First-principles data

YMnInSe3 in Cmcm | r²SCAN with spin–orbit coupling | orbital magnetic moment of manganese with spins along the b axis: 0.022 Bohr magnetons | orbital moment of Mn for a-axis magnetisation: 0.020 Bohr magnetons
BeZnGe2As4 in I-4 | r2SCAN | square root of the c-axis mean-square displacement (MSD) of Be at 298 K: 0.096 Å | rms displacement of Be perpendicular to c at 298 K: 0.097 Å | square root of the c-axis mean-square displacement (MSD) of Zn at 298 K: 0.097 Å | rms displacement of Zn perpendicular to c at 298 K: 0.096 Å | square root of the c-axis mean-square displacement (MSD) of Ge at 298 K: 0.080 Å | rms displacement of Ge perpendicular to c at 298 K: 0.083 Å
BiCdSe2I in C2/m | r²SCAN with spin–orbit coupling (remark: The undoped crystal's own electrons and holes change the coefficient by 10 μV/K or more up to 10¹⁸ per cm³ at 900 K, and the second set's often at heavier doping and lower temperature too. Those values hang on the gap, and on giving electrons and holes the same relaxation time. r2SCAN usually makes a gap too narrow. HSE06 gives these bands a gap of 1.58 eV) | zero-doping Seebeck coefficient at 600 K in the second most conductive principal direction: 494 μV K⁻¹ | Seebeck coeff. (intrinsic, 3rd most conductive direction, 600 K): 226 μV K⁻¹
LaZnFeTiO6 in Pc | r²SCAN with spin–orbit coupling | μ_orb of Fe (spins ∥ [1 0 0.13]): 0.016 Bohr magnetons | μ_orb of Fe (spins ∥ [0.71 0 1]): 0.016 Bohr magnetons
BaCa2S3 in P-3m1, valence-band holes | HSE06 with spin–orbit coupling | maximum power factor divided by relaxation time at 300 K: 8.6 ×10¹⁰ W/(m K² s) | maximum power factor divided by relaxation time at 600 K: 26 ×10¹⁰ W/(m K² s) | maximum power factor divided by relaxation time at 900 K: 44 ×10¹⁰ W/(m K² s)
BaPtZn2Sn in I4mm | r2SCAN | electric field gradient (EFG) Vzz at platinum nuclei: -4.61 ×10²¹ V/m² | EFG asymmetry parameter η at the Pt site: 0.00
CaY2IrO6 in P2_1/c | r2SCAN | magnitude of the Ir spin magnetic moment with spin-orbit coupling: 0.06 Bohr magnetons
Ca3Ir2Zn3 in Cmcm, iridium-193 Mössbauer spectra | r2SCAN | quadrupole splitting ΔEQ of Ir: -1.73 mm/s | electric field gradient (EFG) Vzz at iridium nuclei: -10.1 ×10²¹ V/m² | EFG asymmetry parameter η at the Ir site: 0.83
CoPt2 in Pnma | r2SCAN | density of states at the Fermi energy including spin-orbit interaction: 0.69 per eV per atom
Ta2Co3Ru in P6_3/mmc | r²SCAN with spin–orbit coupling | magnetic anisotropy constant K: 1.02 MJ/m³ | E_MAE: 0.17 meV per magnetic atom
Y2NbCo2 in Immm | r²SCAN with spin–orbit coupling | μ_orb of Y (spins ∥ [1 0 0.10]): -0.004 Bohr magnetons | μ_orb of Co (spins ∥ [1 0 0.10]): 0.048 Bohr magnetons | μ_orb of Y (spins ∥ [−0.54 0 1]): -0.002 Bohr magnetons | μ_orb of Co (spins ∥ [−0.54 0 1]): 0.038 Bohr magnetons
ScZrIn2 in Cmmm | r2SCAN | Néel temperature: 116 K | mean-field transition temperature TMF: 280 K | Weiss temperature: 237 K
a-In9As15Se76 (at.%) | r²SCAN+rVV10 | E_form: -0.099 eV/atom
KZn2(BO3)Br2 in R32, at 300 K | r2SCAN | lattice heat conductivity: 1.4 W/(m·K) | κL (isotopically pure): 1.4 W/(m·K) | lattice thermal conductivity including grain-boundary scattering (100 nm grains): 1.2 W/(m·K) | lattice thermal diffusivity: 0.96 mm²/s | mode-heat-capacity-weighted average anharmonic linewidth as a percentage of frequency: 3.3
Ca2IrPtSn4 in Amm2, 193Ir Mössbauer spectrum | r2SCAN | quadrupole splitting ΔEQ of Ir: -1.44 mm/s | electric field gradient (EFG) Vzz at iridium nuclei: -8.44 ×10²¹ V/m² | EFG asymmetry parameter η at the Ir site: 0.82
CdInAsS in R3m | r²SCAN+rVV10 | Cd RMS displacement per axis at 298 K: 0.134 Å | In RMS displacement per axis at 298 K: 0.122 Å | As RMS displacement per axis at 298 K: 0.116 Å | S RMS displacement per axis at 298 K: 0.116 Å
Co2Ni5Ir in Immm | r²SCAN with spin–orbit coupling | magnetic anisotropy constant K: 4.84 MJ/m³ | E_MAE: 0.39 meV per magnetic atom | anisotropy field: 12 T | hardness parameter κ: 2.35 | theoretical (BH)_max: 218 kJ/m³
SrFeZnGa2 in P4/mmm | r²SCAN with spin–orbit coupling | orbital contribution to the Fe magnetic moment with spins oriented along the c axis: 0.037 Bohr magnetons | orbital moment of Fe for a-axis magnetisation: 0.038 Bohr magnetons
Au2P2S6 in C2/m, gold-197 Mössbauer spectra | r²SCAN+rVV10 | quadrupole splitting ΔEQ of Au: 1.50 mm/s | electric field gradient (EFG) Vzz at gold nuclei: 14.1 ×10²¹ V/m² | EFG asymmetry parameter η at the Au site: 0.19
film of tetragonal CuGaS2(110) on tetragonal Si3Ge(112) [diamond structure (110)] | r²SCAN+rVV10 | interface dipole potential step: -0.05 eV
orthorhombic Bi2SiO5(100)/tetragonal K2HgO2(001) interface | r²SCAN+rVV10 with HSE06 band edges (remark: this method missed its lab check) | conduction band step from the substrate to the film: -2.46 eV
stibnite Sb2S3 in Pnma, valence-band holes | HSE06 with spin–orbit coupling | maximum power factor divided by relaxation time at 300 K: 8.6 ×10¹⁰ W/(m K² s) | maximum power factor divided by relaxation time at 600 K: 23 ×10¹⁰ W/(m K² s) | maximum power factor divided by relaxation time at 900 K: 38 ×10¹⁰ W/(m K² s)
monolayer PdS2 stacked on monolayer PtSeTe | r²SCAN+rVV10 with HSE06 band edges (remark: this method missed its lab check) | conduction band step from the bottom layer to the top layer: -0.210 eV
MnAl2Se3S in P1 | r2SCAN | Mn RMS displacement per axis at 0 K: 0.051 Å | Al RMS displacement per axis at 0 K: 0.053 Å | Se RMS displacement per axis at 0 K: 0.045 Å | S RMS displacement per axis at 0 K: 0.054 Å